Simulation summary

Within HSE06+D3(BJ), Te2SbAsI2 in Pm is found to have a mixing energy relative to TeAsI and TeSbI in the P21/m structure of 6.997 meV/atom.